Simulation summary

Crystal	Symmetry	Case	Method	Minimum C-N bond distance at the defect site [Å]
β-silicon nitride	#176	Al–C defect pair (Al_Si–C_Si), q = -1, point group Cs	PBEsol at r²SCAN's lattice	1.447